CsSb5Te8 (space group C2/m, monoclinic), (100)-oriented surface; r²SCAN+rVV10; surface energy: 0.30 J m-2
Ba2Cu3O5 (space group Cmmm); PBEsol+DMFT at 600 K, paramagnetic; instantaneous on-site magnetic moment m_inst (DMFT): 0.910 μB; DMFT local moment m_loc on long timescales: 0.41 μB
ScGaO3 (space group C2/m, monoclinic); DFT (r2SCAN); mass per unit volume: 4.59 g cm⁻³; E_compound − E_competing phases: 0 meV atom⁻¹; cohesion energy: 6.05 eV per atom
CrTi2O5 (space group P-1, triclinic); harmonic phonons (r²SCAN+U, with PBEsol+U's Born charges); softest zone-centre optic mode frequency (r²SCAN+U, negative when imaginary): 169 cm^-1; highest zone-centre mode frequency from r²SCAN+U, neglecting LO–TO splitting: 753 cm^-1; lowest phonon frequency at cell-doubling wave vectors (r2SCAN+U, negative if imaginary): 93 cm^-1; imaginary soft-mode frequency from r2SCAN with a Hubbard U correction (most negative value, 0 if none): 0 cm^-1; maximum phonon frequency ω_max calculated with r²SCAN+U: 830 cm^-1; average vibrational frequency from r2SCAN with a Hubbard U correction: 401 cm^-1
SrMoO3 (space group Imma), (121) surface; DFT (r2SCAN); work function: 3.49 eV
SrAl2Se4 (space group Fddd, orthorhombic); hybrid DFT (HSE06); computed smallest direct gap: 3.94 eV
V5B6 (space group Cmmm), (131) surface; DFT (r2SCAN); surface energy: 3.21 J m-2
epsilon-Ag3Sn, (021)-oriented surface; DFT (r2SCAN); work function: 4.34 eV
Na2SiP2 (space group Ibam, orthorhombic); DFT (r2SCAN); B0: 35 GPa
Ni3Fe2(SeO3)6·2H2O (space group P-1, triclinic); r²SCAN+U+rVV10; mass per unit volume: 4.35 g cm⁻³; E_compound − E_competing phases: -9 meV atom⁻¹
VO (vanadium monoxide) (space group Pmmn, orthorhombic), (010)-oriented surface; DFT (r2SCAN); surface energy: 1.41 J m-2
Rb2Pb2O3 (space group I213, cubic), (100)-oriented surface; r²SCAN+rVV10; surface energy: 0.53 J m-2